When an O atom (bonded to 3 In at 1.99 to 2.15 Å) in amorphous InGaZnO4 cooled from the melt at 3 K/ps (pristine structure from quench run 8) is calculated with LAK on r2SCAN geometries (remark: such values missed their lab check; a learned potential made the glass), the C_Q (e²qQ/h) of ¹⁷O is 4.36 MHz.